Calculated properties

BEEF-vdW gives V2MoAu [P4/nmm] a density of states N(E) averaged over approximately EF ± 0.2 eV of 0.839 states/eV per atom. HSE12s gives the KTlCl₄ (001) surface [I4₁/a] (15.1 Å film) a computed Eg (direct) of 4.106 eV. MS-B86bl predicts that MgScZn₃ [P2₁/m] has a density of states N(E) averaged over approximately EF ± 0.4 eV of 0.487 states/eV per atom. HSE06 hybrid DFT gives the Cs₂In₂As₂O (110) surface [C2/m] (12.1 Å film) a computed Eg (direct) of 1.605 eV. MS1 predicts that Mg₈MnNi₁₅ [R-3m] has a density of states N(E) averaged over approximately EF ± 0.4 eV of 0.793 states/eV per atom and a maximum atom-resolved spin moment of 3.449 Bohr magnetons. HSE06 hybrid DFT predicts that a neutral In-on-Al antisite (In_Al) in In₂Al₂PAs₃ [P-4m2] (32-atom cell) has an average nearest-neighbor outward relaxation at the defect site of 0.132 Å and a largest host-atom relaxation distance of 0.134 Å. WC gives a neutral Sn vacancy in BaCuSn [P63/mmc] (24-atom cell, from the pure elements) (remark: doubtful: it includes the strain energy of another functional's geometry) a defect formation enthalpy ΔHf of 2.3 eV. DFT (PBEsol) predicts that RhPdNiAl [F-43m] has an average volume per atom of 13 Å^3/atom. rev-vdW-DF2 gives a Nb-for-vanadium substitution (Nb_V) in V₂WFe [Fm-3m] (1 in 16) (remark: doubtful: it includes the strain energy of another functional's geometry) a substitution energy of 0.5 eV. DFT (PBEsol) predicts that an Ag-for-Hg substitution (Ag_Hg) (site 2 of 3) in Hg₃Zn₂Se₅ [Cm] (1 in 9) (remark: doubtful) has a net magnetic moment of the simulation cell (spin only) of 0.448 Bohr magnetons and a maximum atom-resolved spin moment of 0.045 Bohr magnetons. HSE06 hybrid DFT predicts that the (11-20) surface of Ba2H3I [P-3m1] (6.7 Å film) has an ionization potential (IP) of 4.4 eV. MS-B86bl gives a Ga-for-Ti substitution (Ga_Ti) in SnTiO₃ [P-1] (1 in 6) (remark: doubtful: it includes the strain energy of another functional's geometry) a substitution energy of 5.0 eV. HSE06 hybrid DFT gives a Sr-for-Ba substitution (Sr_Ba) in Ba₂Cu₆P₃ [P-62m] (1 in 6) a density of states N(E) averaged over approximately EF ± 0.4 eV of 0.129 states/eV per atom. r²SCAN-L predicts that a neutral Ga-on-Al antisite (Ga_Al) (next to 1 N) in Ga₂AlNP₂ [Cm] (36-atom cell, from the pure elements) (remark: doubtful: it includes the strain energy of another functional's geometry) has a defect formation enthalpy ΔHf of 0.5 eV. HSE12 gives a 2D form of Sb₂SeTe₂ [P2/m] (1 layer) an ionization potential (IP) of 5.5 eV. r2SCAN meta-GGA gives W substituting for Ti (site 3 of 3) in Ti5Pd [Cmmm] (5% W) a lattice parameter a of 4.464 Å, a cell length b of 13.74 Å, a cell length c of 3.204 Å, an average distance from the dopant site to its 14 nearest neighbors of 2.940 Å and a per-atom volume change ΔV/V0 of -0.559 %. DFT (PBEsol) gives a Se-for-O substitution (Se_O) (site 2 of 4) in SrBi₂O₄ [C2/m] (1 in 16) (remark: doubtful: it includes the strain energy of another functional's geometry) a substitution energy of 1.9 eV. HSE06 hybrid DFT gives a (001)-oriented slab of CoNi₂Al₂ (about 7 Å thick (on the ordered crystal's own axes), with Ag for the outermost Ni) (remark: doubtful) a work function of 4.4 eV. SevenNet-l3i5 (machine-learned potential) gives Y₄ScAu₅ [P4/mmm] a bulk modulus B of 88 GPa. MACE-MPA-0 (machine-learned potential) predicts that the WTiC₂ (10-10) surface [P31m] (14.8 Å film) has a surface energy σ of 1.6 J/m². r²SCAN+D3(BJ)-ATM predicts that an O-for-Cl substitution (O_Cl) in Fr₂AgInCl₆ [Fm-3m] (1 in 24) has a net magnetic moment of the simulation cell (spin only) of 0.999 Bohr magnetons and a maximum atom-resolved spin moment of 0.552 Bohr magnetons. PET-OMAD-S (machine-learned potential) predicts that a Be-for-Mg substitution (Be_Mg) in MgHg₂Te₃ [Imm2] (1 in 5) has a substitution energy of 1.0 eV. optPBE-vdW gives Ga₅NPAs₃ [Imm2] (remark: doubtful: it includes the strain energy of another functional's geometry) a formation energy of -0.2 eV/atom. MACE-MPA-0 (machine-learned potential) predicts that a Zn-for-Si substitution (Zn_Si) in NaAlSi [P4/nmm] (1 in 8) has a substitution energy of 0.5 eV. MS-PBEl gives TaNi₆Zn [P4/mmm] a density of states N(E) averaged over approximately EF ± 0.4 eV of 0.721 states/eV per atom. DFT (PBEsol) predicts that the (100) surface of Au3SnSb2 [I4/mmm] (8.0 Å film) has a computed VBM–CBM gap of 0.0 eV. r2SCAN meta-GGA gives a neutral Zr-on-Zn antisite (Zr_Zn) in HfZrMoZn [P4mm] (32-atom cell) a density of states N(E) averaged over approximately EF ± 0.4 eV of 0.813 states/eV per atom. SevenNet-0 (machine-learned potential) gives the (100) surface of Ag2SnS2Te [Cmc21] (6.1 Å film) a surface energy σ of 0.1 J/m². r2SCAN meta-GGA predicts that TaMo₃Se₈ [Pm] (remark: doubtful: the average over energy may be far from the value at the Fermi level itself, and can even change the other way) has a density of states N(E) averaged over approximately EF ± 0.4 eV of 0.306 states/eV per atom. DFT (PBEsol) predicts that a neutral Rh vacancy in Ba2RuRhGe2 [P-4m2] (24-atom cell) has an average nearest-neighbor outward relaxation at the defect site of -0.213 Å and a largest host-atom relaxation distance of 0.257 Å. SCAN+rVV10 predicts that BaAg₂Bi₂ [P2₁/m] (remark: doubtful: it includes the strain energy of another functional's geometry) has a formation energy of -0.5 eV/atom. r²SCAN+SOC gives a Bi-for-Sn substitution (Bi_Sn) in SnSb₁₁ [P3m1] (1 in 4) a density of states N(E) averaged over approximately EF ± 0.4 eV of 0.218 states/eV per atom.